Relaxed structures from a DFT study of these cases:
- an N vacancy with added H and F near the interface of Si3N4 on the polar faces of GaN
- an N vacancy near the interface of Si3N4 on the polar faces of GaN

They can include metastable forms and reference structures, such as a clean host or a free molecule. Learned potentials proposed many of the starting structures, and made any amorphous part.

A periodic cell (FGa75H22N145Si50, charge +1), relaxed in r2SCAN:
293
Lattice="11.4786 0 0 -0.4415 11.4701 0 -0.2932 -0.2245 23.9293" pbc="T T T"
H 7.23 10.312 0.031
N 10.16 1.231 0.449
N 0.034 6.629 0.55
N 9.185 4.404 0.691
N 1.685 0.435 0.847
N 6.992 1.969 0.803
N 3.838 2.716 0.842
N 0.762 3.567 0.84
N 6.133 4.984 0.766
N 2.167 8.859 0.836
N 10.539 9.636 0.788
N 4.303 11.094 0.791
N 3.057 5.78 0.869
N 8.306 7.358 0.933
N 5.266 8.082 0.898
N 7.416 10.407 1.019
Ga 8.738 2.501 1.251
Ga 9.232 10.974 1.317
Ga 0.402 1.681 1.36
Ga 5.69 3.176 1.407
Ga 10.951 4.876 1.422
Ga 4.754 6.264 1.412
Ga 1.785 7.032 1.367
Ga 10.136 7.841 1.35
Ga 0.841 10.185 1.387
Ga 6.528 0.279 1.452
Ga 3.372 0.905 1.456
Ga 2.583 4.088 1.464
Ga 7.847 5.563 1.461
Ga 3.917 9.34 1.495
Ga 6.999 8.617 1.563
N 0.354 1.749 3.339
N 8.795 2.513 3.272
N 10.967 4.84 3.345
N 10.106 7.853 3.318
N 9.22 10.944 3.301
N 6.532 0.205 3.407
N 3.473 0.955 3.408
N 5.654 3.269 3.37
N 2.569 4.009 3.409
N 7.876 5.557 3.385
N 4.815 6.324 3.386
N 1.692 7.095 3.356
N 3.909 9.37 3.415
N 0.814 10.129 3.366
N 7.003 8.619 3.47
Ga 1.68 0.459 3.981
Ga 10.09 1.246 3.986
Ga 7.012 2.006 3.955
Ga 3.901 2.742 4.024
Ga 0.803 3.517 3.995
Ga 9.211 4.275 3.981
Ga 6.102 5.037 4.017
Ga 3.025 5.813 3.978
Ga -0.052 6.609 4.017
Ga 8.352 7.342 4.018
Ga 2.122 8.868 4.017
Ga 10.529 9.653 3.973
Ga 7.455 10.437 4.002
Ga 5.227 8.09 4.055
Ga 4.342 11.165 4.052
N 7.006 2.003 5.932
N 9.216 4.288 5.939
N 3.022 5.815 5.95
N 10.526 9.657 5.943
N 1.686 0.47 5.957
N 10.09 1.238 5.954
N 3.903 2.754 5.977
N 0.808 3.522 5.956
N 6.115 5.045 5.964
N -0.066 6.594 5.974
N 8.343 7.357 5.97
N 5.223 8.107 5.994
N 2.131 8.883 5.971
N 7.451 10.429 5.96
N 4.34 11.171 5.999
Ga 6.555 0.227 6.588
Ga 3.444 0.978 6.613
Ga 0.377 1.743 6.615
Ga 8.761 2.506 6.582
Ga 5.671 3.256 6.589
Ga 2.578 4.032 6.593
Ga 10.981 4.797 6.589
Ga 7.882 5.561 6.559
Ga 4.784 6.309 6.593
Ga 1.716 7.095 6.589
Ga 10.105 7.888 6.599
Ga 6.997 8.642 6.564
Ga 3.892 9.385 6.605
Ga 0.813 10.164 6.602
Ga 9.213 10.93 6.596
N 8.757 2.519 8.541
N 5.666 3.257 8.546
N 7.88 5.58 8.508
N 4.791 6.303 8.548
N 1.723 7.098 8.543
N 6.984 8.652 8.521
N 6.542 0.221 8.555
N 3.443 0.981 8.57
N 0.384 1.74 8.593
N 2.58 4.029 8.554
N 10.996 4.802 8.554
N 10.11 7.917 8.578
N 3.887 9.374 8.553
N 0.824 10.161 8.577
N 9.21 10.936 8.564
Ga 9.207 4.314 9.127
Ga -0.038 6.602 9.126
Ga 8.312 7.374 9.079
Ga 5.219 8.097 9.127
Ga 10.082 1.255 9.197
Ga 6.991 2.003 9.187
Ga 3.898 2.76 9.216
Ga 0.844 3.518 9.235
Ga 6.125 5.03 9.158
Ga 3.022 5.803 9.194
Ga 2.132 8.872 9.215
Ga 10.554 9.725 9.237
Ga 7.436 10.432 9.165
Ga 4.315 11.163 9.168
Ga 1.705 0.457 9.268
N 8.32 7.425 11.031
N 10.052 1.271 11.142
N 9.207 4.372 11.064
N 6.156 5.013 11.121
N 3.023 5.802 11.141
N -0.045 6.65 11.091
N 5.23 8.066 11.084
N 7.417 10.435 11.141
N 4.276 11.117 11.109
N 1.699 0.427 11.239
N 6.993 1.993 11.155
N 3.898 2.762 11.165
N 0.842 3.533 11.234
N 2.143 8.838 11.183
N 10.56 9.769 11.301
Ga 10.099 7.941 11.492
Ga 10.982 4.857 11.648
Ga 6.961 8.649 11.629
Ga 6.46 0.213 11.705
Ga 8.765 2.592 11.73
Ga 7.886 5.653 11.676
Ga 4.804 6.265 11.713
Ga 3.918 9.32 11.736
Ga 0.352 1.715 11.848
Ga 5.659 3.233 11.799
Ga 1.726 7.055 11.831
Ga 3.462 0.977 11.872
Ga 2.621 4.048 11.933
Ga 9.114 11.035 11.872
Ga 0.934 10.119 12.004
H 3.58 1.023 13.431
H 0.201 1.511 13.382
F 9.211 8.696 13.377
N 6.153 -0.03 13.564
N 8.883 3.004 13.579
N 10.857 5.154 13.584
N 8.268 6.022 13.58
N 5.065 6.152 13.618
H 10.712 7.651 13.695
N 6.825 8.593 13.665
N 5.573 3.166 13.816
N 2.974 4.284 13.804
N 1.635 6.99 13.774
N 4.013 8.746 13.772
N 8.916 -0.092 13.91
H -0.023 4.403 13.988
N 1.477 9.729 13.967
H 6.547 3.357 14.079
Si 9.168 4.64 14.091
H 4.197 9.69 14.147
Si 8.236 7.611 14.165
Si 0.062 6.652 14.337
Si 5.371 7.676 14.255
Si 6.918 10.518 14.311
Si 4.587 4.644 14.355
H 0.474 2.604 14.476
Si 2.397 8.327 14.516
H 9.253 10.966 14.467
Si 5.758 1.252 14.698
Si 8.689 1.698 14.754
N 0.565 3.368 15.152
Si 2.199 3.874 15.269
Si 0.871 10.573 15.259
N 1.51 0.778 15.497
N 7.195 1.621 15.452
N 9.232 4.393 15.744
N 10.65 10.616 15.68
N 3.377 2.708 15.846
N 8.509 7.932 15.827
N 4.663 0.407 15.901
N 10.066 1.819 15.86
N 5.701 7.641 15.939
N 6.592 10.148 15.931
N -0.334 6.744 16.03
N 4.721 4.812 16.088
Si 10.598 3.434 16.154
N 2.815 8.036 16.198
Si -0.138 0.788 16.263
Si 3.021 1.147 16.272
N 1.961 5.225 16.401
H 9.117 5.156 16.398
Si 7.041 8.582 16.512
Si 9.851 7.572 16.893
N 1.287 10.014 16.9
Si 5.294 10.863 16.926
Si 4.549 3.31 16.983
Si 4.378 7.916 16.953
H 6.43 2.067 17.067
Si 3.462 5.368 17.208
Si 0.519 5.687 17.198
Si -0.364 10.195 17.309
N 11.063 4.163 17.612
Si 2.516 9.172 17.624
N 4.263 9.568 17.555
N 5.683 2.323 17.74
H 6.813 6.04 17.836
N 2.595 1.325 17.922
N 10.321 8.895 17.941
N -0.161 0.311 17.994
N 9.397 6.425 18.065
N 4.074 6.669 18.118
N 6.867 0.09 18.188
N 3.498 3.977 18.195
N 7.112 8.74 18.192
H 2.049 0.586 18.339
H 8.746 2.104 18.615
N 0.612 6.713 18.603
Si 7.929 5.976 18.793
Si 2.676 2.705 18.935
Si 7.382 10.346 18.912
N 9.623 2.176 19.129
Si 10.053 3.851 19.059
Si 5.92 1.255 19.159
N 8.354 4.411 19.329
N 2.106 8.832 19.347
Si 10.361 0.667 19.428
Si 10.565 6.483 19.373
N 8.992 10.644 19.514
Si 10.12 9.272 19.653
Si 4.281 6.25 19.845
Si 6.506 8.101 19.76
N 4.983 -0.084 19.965
N 1.298 3.007 19.962
Si 1.61 7.248 19.96
N 3.811 2.284 20.129
N 10.922 4.947 20.073
N 5.432 4.881 20.172
N 2.568 5.839 20.283
N 7.508 6.834 20.256
N 9.902 7.744 20.314
N 4.897 7.901 20.291
N 6.643 9.734 20.339
N 6.406 2.454 20.379
Si 7.119 4.019 20.44
N 2.144 0.302 20.514
Si 1.125 4.63 20.617
N -0.025 9.871 20.608
Si 1.722 10.049 20.599
Si 3.778 0.725 20.804
Si 4.9 3.346 20.761
Si 4.782 9.726 20.821
N 10.99 0.923 21.138
Si 1.132 1.583 21.058
H -0.389 10.687 21.118
Si 8.704 7.35 21.481
H 0.17 8.22 21.532
N 0.708 7.355 21.571
N 3.14 9.862 21.691
Si 7.265 10.077 21.938
N 8.367 0.268 22.154
N 7.368 4.293 22.177
N 0.773 4.816 22.324
N 8.213 8.726 22.327
N 4.52 3.626 22.418
N 9.555 6.012 22.369
N 5.532 10.133 22.423
H 7.563 0.815 22.486
N 4.077 0.929 22.481
Si 9.804 1.248 22.505
N 1.675 2.29 22.541
N 10.12 3.022 22.524
H 5.496 6.114 22.563
Si -0.157 6.226 22.658
Si 8.971 4.385 22.842
Si 5.789 4.717 22.944
Si 3.429 2.398 23.05
Si 0.38 3.341 23.047
Si 4.053 10.82 22.972
H 1.933 8.633 23.743
H 10.176 9.394 23.696
H 5.013 7.915 23.808
H 7.958 7.293 23.851

A periodic cell (FGa75H22N145Si50, charge -1), relaxed in r2SCAN:
293
Lattice="11.4786 0 0 -0.4415 11.4701 0 -0.2932 -0.2245 23.9293" pbc="T T T"
H 7.267 10.295 0.019
N 10.169 1.228 0.448
N 0.038 6.625 0.544
N 9.188 4.401 0.686
N 1.696 0.427 0.839
N 7.003 1.959 0.796
N 3.847 2.709 0.843
N 0.77 3.564 0.838
N 6.142 4.975 0.766
N 2.178 8.852 0.829
N 10.549 9.631 0.782
N 4.314 11.084 0.782
N 3.068 5.771 0.86
N 8.313 7.351 0.927
N 5.274 8.073 0.895
N 7.43 10.398 1.009
Ga 8.747 2.494 1.258
Ga 9.244 10.968 1.322
Ga 0.414 1.674 1.362
Ga 5.703 3.165 1.411
Ga 10.957 4.87 1.421
Ga 4.761 6.256 1.418
Ga 1.793 7.024 1.363
Ga 10.143 7.836 1.351
Ga 0.852 10.178 1.39
Ga 6.541 0.266 1.45
Ga 3.382 0.895 1.458
Ga 2.593 4.082 1.469
Ga 7.854 5.556 1.464
Ga 3.926 9.333 1.496
Ga 7.008 8.61 1.561
N 0.369 1.733 3.337
N 8.809 2.496 3.272
N 10.978 4.824 3.338
N 1.706 7.084 3.345
N 10.117 7.84 3.309
N 9.233 10.93 3.298
N 6.547 0.188 3.402
N 3.487 0.939 3.406
N 5.668 3.251 3.369
N 2.583 3.997 3.409
N 7.887 5.541 3.381
N 4.827 6.31 3.386
N 3.921 9.356 3.414
N 0.827 10.115 3.36
N 7.014 8.607 3.463
Ga 1.694 0.44 3.997
Ga 10.105 1.227 3.999
Ga 7.026 1.986 3.969
Ga 3.914 2.725 4.031
Ga 0.815 3.501 4.004
Ga 9.223 4.259 3.989
Ga 6.114 5.021 4.026
Ga 3.035 5.803 3.99
Ga -0.037 6.595 4.015
Ga 8.362 7.327 4.021
Ga 2.132 8.853 4.03
Ga 10.544 9.639 3.983
Ga 7.471 10.419 4.017
Ga 5.242 8.077 4.066
Ga 4.358 11.149 4.063
N 7.025 1.974 5.936
N 9.23 4.261 5.936
N 3.035 5.803 5.949
N 10.543 9.634 5.935
N 1.702 0.443 5.963
N 10.109 1.208 5.957
N 3.919 2.731 5.976
N 0.825 3.501 5.954
N 6.129 5.021 5.964
N -0.046 6.572 5.952
N 8.353 7.332 5.955
N 5.242 8.089 5.996
N 2.142 8.865 5.974
N 7.474 10.404 5.964
N 4.361 11.148 6.003
Ga 6.58 0.194 6.615
Ga 3.461 0.953 6.629
Ga 0.395 1.719 6.633
Ga 8.783 2.476 6.598
Ga 5.691 3.23 6.6
Ga 2.596 4.017 6.598
Ga 10.996 4.786 6.597
Ga 7.9 5.542 6.574
Ga 4.799 6.292 6.606
Ga 1.721 7.078 6.617
Ga 10.119 7.858 6.6
Ga 7.022 8.616 6.596
Ga 3.904 9.361 6.626
Ga 0.818 10.137 6.643
Ga 9.237 10.895 6.634
N 8.785 2.471 8.546
N 5.688 3.221 8.548
N 2.608 4.016 8.544
N 11.01 4.791 8.538
N 7.9 5.546 8.506
N 4.809 6.281 8.546
N 10.123 7.866 8.524
N 7.018 8.621 8.534
N 6.572 0.179 8.572
N 3.464 0.953 8.577
N 0.409 1.719 8.594
N 1.727 7.082 8.555
N 3.9 9.348 8.56
N 0.818 10.132 8.602
N 9.249 10.885 8.586
Ga 9.234 4.277 9.123
Ga 8.368 7.347 9.145
Ga 5.249 8.078 9.148
Ga 10.117 1.201 9.229
Ga 7.018 1.962 9.203
Ga 3.912 2.739 9.216
Ga 0.858 3.517 9.22
Ga 6.144 5.006 9.153
Ga 3.031 5.797 9.209
Ga -0.05 6.604 9.202
Ga 7.483 10.391 9.227
Ga 4.339 11.129 9.187
Ga 1.719 0.425 9.295
Ga 2.136 8.858 9.262
Ga 10.551 9.597 9.325
N 8.361 7.363 11.043
N 9.232 4.312 11.052
N 6.167 4.969 11.112
N 3.049 5.801 11.149
N -0.052 6.64 11.113
N 5.244 8.046 11.076
N 4.308 11.086 11.122
N 10.107 1.235 11.168
N 7.018 1.948 11.169
N 3.916 2.75 11.171
N 0.87 3.55 11.174
N 2.137 8.852 11.214
N 7.489 10.402 11.189
N 1.745 0.431 11.262
N 10.555 9.614 11.275
Ga 11.007 4.864 11.629
Ga 7.918 5.62 11.601
Ga 6.518 0.133 11.735
Ga 8.804 2.539 11.72
Ga 4.832 6.25 11.71
Ga 7.012 8.594 11.687
Ga 3.51 0.953 11.841
Ga 5.686 3.201 11.77
Ga 1.701 7.057 11.832
Ga 3.922 9.276 11.761
Ga 0.402 1.733 11.851
Ga 2.614 4.054 11.91
Ga 9.271 10.957 11.95
Ga 0.839 10.13 12.082
Ga 10.079 7.939 12.162
F -0.525 11.151 13.217
H 0.39 1.966 13.36
H 3.843 1.156 13.463
N 6.058 -0.017 13.552
N 8.874 2.992 13.579
N 10.794 5.19 13.565
N 8.136 5.886 13.611
N 5.097 6.053 13.624
N 6.81 8.339 13.582
N 5.552 3.13 13.845
N 2.944 4.242 13.8
N 1.624 6.975 13.781
N 4.036 8.664 13.776
H 7.179 5.715 13.944
N 8.936 0.05 14
H -0.042 4.515 14.021
Si 8.404 7.821 13.962
N 1.551 9.719 14.022
H 6.528 3.317 14.1
Si 9.199 4.597 14.086
H 4.275 9.6 14.139
Si -0.074 6.879 14.163
Si 5.425 7.609 14.228
Si 4.539 4.611 14.355
Si 5.476 1.306 14.54
H 0.424 2.709 14.453
Si 2.414 8.297 14.52
H 9.253 11.024 14.503
Si 6.894 11.214 14.647
Si 8.753 1.738 14.745
N 0.528 3.426 15.192
Si 0.821 10.58 15.227
N 7.152 1.411 15.293
Si 2.16 3.901 15.275
N 1.462 0.795 15.499
N 8.543 8.017 15.744
N 9.191 4.378 15.753
N 10.624 10.616 15.756
N 4.592 0.419 15.914
N 10.044 1.854 15.929
N 3.339 2.708 15.854
N 5.71 7.633 15.935
N 6.541 10.184 15.934
N -0.355 6.813 15.968
N 4.706 4.795 16.087
Si 10.588 3.469 16.189
N 2.823 8.026 16.222
Si -0.158 0.795 16.281
Si 2.96 1.145 16.285
N 1.966 5.248 16.412
H 9.104 5.191 16.352
Si 7.056 8.614 16.41
Si 9.84 7.634 16.834
Si 4.395 7.919 16.947
N 1.304 10.059 16.912
Si 5.237 10.859 16.928
H 6.381 2.018 17.035
Si 4.515 3.304 16.981
Si 0.505 5.768 17.129
Si 3.46 5.377 17.211
Si -0.334 10.219 17.349
N 11.053 4.224 17.62
Si 2.51 9.17 17.604
N 4.256 9.565 17.579
N 5.677 2.328 17.716
H 6.802 6.045 17.816
N 2.565 1.346 17.941
N -0.147 0.343 18.031
N 9.386 6.474 18.027
N 10.337 8.914 17.96
N 4.096 6.667 18.12
N 7.116 8.759 18.135
N 6.858 0.112 18.175
N 3.496 3.984 18.206
H 2.008 0.615 18.356
N 0.61 6.744 18.579
H 8.726 2.146 18.691
Si 7.931 6.004 18.757
Si 2.657 2.724 18.944
Si 7.382 10.355 18.872
Si 5.925 1.265 19.147
Si 10.057 3.89 19.056
N 9.629 2.212 19.153
N 8.351 4.441 19.315
Si 10.557 6.521 19.329
N 2.105 8.843 19.347
Si 10.357 0.69 19.435
N 8.981 10.668 19.515
Si 10.114 9.289 19.649
Si 6.506 8.12 19.704
Si 4.279 6.269 19.837
Si 1.599 7.263 19.942
N 4.981 -0.061 19.958
N 1.277 3.024 19.969
N 3.787 2.304 20.147
N 10.915 4.995 20.072
N 5.427 4.898 20.18
N 7.501 6.854 20.227
N 2.561 5.856 20.277
N 9.899 7.758 20.309
N 4.902 7.919 20.276
N 6.641 9.747 20.306
N 6.399 2.48 20.356
Si 7.11 4.053 20.424
N 2.142 0.31 20.523
Si 1.11 4.655 20.608
N -0.029 9.881 20.615
Si 1.718 10.054 20.593
Si 3.775 0.738 20.802
Si 4.895 3.36 20.758
Si 4.785 9.732 20.8
Si 1.13 1.593 21.061
H -0.388 10.697 21.127
N 10.99 0.929 21.151
Si 8.694 7.359 21.459
H 0.164 8.23 21.529
N 0.705 7.366 21.571
N 3.144 9.87 21.682
Si 7.264 10.085 21.908
N 8.368 0.276 22.154
N 7.369 4.3 22.168
N 0.767 4.825 22.32
N 8.206 8.734 22.311
N 4.527 3.628 22.421
N 9.545 6.022 22.367
N 5.538 10.141 22.401
H 7.57 0.806 22.526
N 4.083 0.931 22.48
Si 9.807 1.253 22.508
N 1.681 2.298 22.542
N 10.124 3.029 22.525
H 5.501 6.114 22.572
Si -0.165 6.235 22.648
Si 8.972 4.391 22.837
Si 5.795 4.715 22.945
Si 0.385 3.349 23.046
Si 4.06 10.819 22.961
Si 3.435 2.399 23.05
H 1.943 8.628 23.737
H 10.186 9.392 23.69
H 7.967 7.277 23.845
H 5.019 7.903 23.804

A periodic cell (FGa75H22N145Si50, charge +3), relaxed in HSE06:
293
Lattice="11.4786 0 0 -0.4415 11.4701 0 -0.2932 -0.2245 23.9293" pbc="T T T"
H 7.287 10.278 0.027
N 10.148 1.23 0.45
N 0.014 6.635 0.555
N 9.168 4.407 0.687
N 6.986 1.972 0.813
N 3.831 2.72 0.835
N 0.746 3.567 0.847
N 6.119 4.988 0.761
N 2.16 8.862 0.842
N 10.533 9.64 0.8
N 4.291 11.102 0.763
N 1.679 0.437 0.864
N 3.046 5.782 0.889
N 8.299 7.362 0.943
N 5.261 8.086 0.906
N 7.416 10.403 1.017
Ga 8.729 2.503 1.257
Ga 9.228 10.974 1.331
Ga 6.525 0.273 1.436
Ga 0.395 1.681 1.366
Ga 5.684 3.178 1.41
Ga 10.937 4.878 1.424
Ga 4.743 6.271 1.42
Ga 1.775 7.037 1.372
Ga 10.126 7.849 1.366
Ga 0.837 10.187 1.398
Ga 3.369 0.909 1.456
Ga 2.573 4.089 1.469
Ga 7.835 5.567 1.462
Ga 3.913 9.348 1.488
Ga 6.993 8.618 1.575
N 0.357 1.749 3.345
N 8.8 2.512 3.275
N 10.968 4.841 3.347
N 10.109 7.854 3.329
N 9.225 10.944 3.311
N 6.538 0.201 3.398
N 3.481 0.956 3.408
N 5.658 3.269 3.374
N 2.573 4.007 3.415
N 7.878 5.556 3.387
N 4.819 6.323 3.395
N 1.694 7.097 3.363
N 3.914 9.373 3.414
N 0.818 10.13 3.376
N 7.007 8.618 3.481
Ga 7.017 2.002 3.945
Ga 1.688 0.46 3.976
Ga 10.095 1.246 3.989
Ga 3.907 2.742 4.022
Ga 0.806 3.516 3.993
Ga 9.214 4.273 3.979
Ga 6.107 5.036 4.018
Ga 3.028 5.812 3.973
Ga -0.048 6.608 4.017
Ga 8.356 7.339 4.02
Ga 2.129 8.869 4.016
Ga 10.535 9.654 3.979
Ga 7.459 10.436 4.001
Ga 4.351 11.165 4.048
Ga 5.231 8.091 4.054
N 7.024 1.996 5.932
N 9.232 4.282 5.942
N 1.703 0.467 5.961
N 10.107 1.234 5.962
N 3.919 2.752 5.983
N 0.824 3.518 5.96
N 6.133 5.04 5.973
N 3.037 5.813 5.955
N -0.051 6.592 5.978
N 8.36 7.351 5.977
N 5.239 8.102 6.001
N 2.145 8.883 5.977
N 10.542 9.655 5.953
N 7.467 10.424 5.963
N 4.359 11.168 6.002
Ga 6.576 0.221 6.582
Ga 3.462 0.974 6.601
Ga 0.395 1.738 6.607
Ga 8.778 2.501 6.575
Ga 5.692 3.248 6.578
Ga 2.593 4.03 6.582
Ga 10.997 4.795 6.577
Ga 7.904 5.555 6.553
Ga 4.8 6.305 6.584
Ga 1.731 7.093 6.579
Ga 10.122 7.886 6.594
Ga 7.017 8.637 6.554
Ga 3.909 9.382 6.596
Ga 0.829 10.164 6.598
Ga 9.227 10.925 6.592
N 8.786 2.511 8.547
N 11.025 4.8 8.549
N 7.916 5.566 8.514
N 1.745 7.097 8.545
N 7.018 8.641 8.518
N 6.576 0.208 8.562
N 3.472 0.978 8.572
N 0.413 1.732 8.598
N 5.699 3.242 8.551
N 2.604 4.027 8.561
N 4.819 6.293 8.558
N 10.139 7.912 8.587
N 3.913 9.369 8.555
N 0.847 10.164 8.592
N 9.233 10.926 8.571
Ga 9.25 4.302 9.117
Ga 6.164 5.017 9.126
Ga -0.013 6.595 9.115
Ga 8.341 7.363 9.071
Ga 5.256 8.096 9.099
Ga 4.348 11.159 9.144
Ga 10.111 1.243 9.181
Ga 7.027 1.985 9.18
Ga 3.927 2.757 9.183
Ga 0.86 3.513 9.212
Ga 3.041 5.805 9.17
Ga 2.156 8.871 9.2
Ga 10.576 9.719 9.226
Ga 7.465 10.412 9.168
Ga 1.738 0.458 9.261
N 8.368 7.391 11.026
N 10.095 1.252 11.134
N 9.28 4.35 11.071
N 6.207 4.995 11.119
N -0.017 6.647 11.096
N 5.273 8.055 11.064
N 4.315 11.108 11.097
N 7.041 1.968 11.174
N 3.938 2.765 11.163
N 0.863 3.528 11.226
N 3.045 5.809 11.151
N 2.17 8.841 11.183
N 7.458 10.397 11.158
N 1.762 0.438 11.27
N 10.585 9.76 11.345
Ga 10.126 7.932 11.471
Ga 7.964 5.618 11.648
Ga 4.842 6.258 11.599
Ga 6.51 0.161 11.714
Ga 8.822 2.575 11.71
Ga 5.709 3.216 11.744
Ga 11.038 4.873 11.669
Ga 7.014 8.604 11.669
Ga 3.958 9.304 11.683
Ga 3.537 0.972 11.821
Ga 0.383 1.711 11.833
Ga 1.727 7.072 11.813
Ga 2.631 4.04 11.858
Ga 9.142 11.025 11.857
Ga 0.968 10.126 11.999
H 0.229 1.488 13.373
N 6.087 -0.064 13.54
H 3.904 1.159 13.456
F 9.689 8.059 13.527
N 9.014 2.99 13.569
H 6.205 5.751 13.571
N 8.239 5.822 13.604
N 5.201 6.014 13.604
N 6.941 8.239 13.573
N 11.005 5.158 13.68
N 4.094 8.69 13.737
N 2.891 4.283 13.77
N 1.617 7.106 13.765
N 9.014 0.014 13.936
N 5.55 3.134 13.86
H -0.001 4.274 13.939
N 1.567 9.801 13.959
H 6.51 3.355 14.139
Si 9.276 4.594 14.119
H 4.375 9.638 14.05
Si 8.301 7.423 14.185
Si 5.472 7.677 14.233
Si 4.482 4.531 14.362
Si 5.512 1.278 14.525
H 0.398 2.466 14.527
Si 2.461 8.41 14.495
H 9.31 10.998 14.49
Si 6.947 11.204 14.622
Si 8.813 1.729 14.709
Si 0.583 6.25 14.749
N 7.208 1.401 15.217
N 0.52 3.24 15.184
Si 2.13 3.759 15.212
Si 0.88 10.558 15.266
N 1.496 0.759 15.51
N 10.662 10.587 15.693
N 3.351 2.693 15.794
N 9.242 4.333 15.774
N 8.501 7.883 15.832
N 4.625 0.43 15.896
N 10.043 1.778 15.946
N 5.711 7.642 15.921
N 6.583 10.18 15.917
N 4.573 4.853 16.051
N 1.729 5.302 16.148
N -0.363 6.737 16.088
Si 10.587 3.377 16.225
N 2.821 7.999 16.166
Si -0.136 0.75 16.301
Si 2.995 1.132 16.287
H 9.094 5.095 16.423
Si 7.051 8.616 16.456
Si 9.818 7.574 16.921
Si 4.386 7.926 16.927
N 1.295 9.983 16.895
Si 5.26 10.869 16.925
Si 4.411 3.371 16.993
H 6.309 2.137 17.055
Si 3.297 5.47 17.094
Si 0.37 5.656 17.298
Si -0.353 10.167 17.326
N 4.24 9.565 17.521
Si 2.509 9.137 17.641
N 5.57 2.389 17.716
N 11.053 4.122 17.669
H 6.821 6.042 17.816
N 2.527 1.374 17.906
N -0.157 0.281 18.015
N 10.312 8.88 17.955
N 3.236 4.055 18.074
N 9.407 6.402 18.087
N 3.976 6.685 18.076
N 6.812 0.142 18.161
N 7.087 8.774 18.15
H 2.026 0.619 18.349
N 0.596 6.691 18.644
H 8.683 2.099 18.756
Si 7.917 5.974 18.799
Si 2.574 2.742 18.931
Si 7.339 10.378 18.883
Si 5.84 1.291 19.144
N 9.616 2.167 19.146
Si 10.02 3.84 19.125
N 8.33 4.406 19.338
N 2.079 8.826 19.346
Si 10.538 6.497 19.433
Si 10.35 0.655 19.45
N 8.954 10.653 19.493
Si 6.483 8.121 19.723
Si 10.081 9.284 19.657
Si 4.242 6.26 19.817
N 4.927 -0.061 19.919
N 3.788 2.32 20.047
N 1.241 3.02 19.99
Si 1.591 7.251 19.997
N 5.385 4.888 20.117
N 10.892 4.955 20.105
N 7.477 6.848 20.234
N 4.866 7.914 20.227
N 6.36 2.474 20.35
N 2.55 5.848 20.304
N 9.858 7.765 20.331
N 6.6 9.758 20.302
Si 7.078 4.033 20.439
N 2.107 0.326 20.484
N -0.049 9.88 20.589
Si 1.695 10.068 20.583
Si 4.859 3.368 20.748
Si 1.095 4.646 20.653
Si 3.736 0.757 20.769
Si 4.746 9.748 20.79
Si 1.095 1.586 21.079
H -0.411 10.683 21.121
N 10.966 0.908 21.157
Si 8.653 7.361 21.489
H 0.126 8.218 21.513
N 0.662 7.353 21.564
N 3.11 9.887 21.657
Si 7.221 10.097 21.912
N 8.34 0.275 22.152
N 7.334 4.299 22.165
N 0.742 4.827 22.346
N 8.147 8.737 22.31
N 4.048 0.952 22.44
N 4.487 3.638 22.399
N 9.515 6.023 22.37
N 5.494 10.156 22.378
H 7.539 0.821 22.488
Si 9.778 1.246 22.526
N 1.652 2.301 22.544
N 10.097 3.023 22.523
H 5.458 6.107 22.541
Si -0.199 6.231 22.677
Si 8.943 4.387 22.844
Si 5.76 4.718 22.945
Si 4.025 10.843 22.944
Si 3.405 2.409 23.048
Si 0.35 3.344 23.06
H 10.179 9.403 23.711
H 5.015 7.913 23.818
H 1.92 8.639 23.752
H 7.952 7.294 23.864
